First-principles data

formula	space group	method	result
hexagonal Mg₅Si (magnesium silicide)	P6̄2m, #189	r2SCAN meta-GGA	density 2.00 g/cm^3; energy above the convex hull of competing phases 186 meV per atom; cohesive energy 2.12 eV atom⁻¹; N(EF) 0.30 per eV per atom
monoclinic WCuSi₂ (tungsten copper silicide)	C2/m, #12	r2SCAN meta-GGA	volume 12.9 Å³ per atom
Si3PCl	P21/m	r2SCAN+rVV10	density 2.18 g/cm^3; energy above the convex hull of competing phases 81 meV per atom; cohesive energy 4.22 eV atom⁻¹
cubic Mn-Rh-Cu compound Mn₈Rh₇Cu	Pm3̄m, #221	r2SCAN+rVV10	largest site-resolved magnetic moment 3.85 μ_B; volume magnetization μ0M 0.00 T; absolute value of the spin polarization at EF 0.00 %; magnetic energy difference ΔE = E_other − EFM (lowest-energy other order) -60 meV per magnetic atom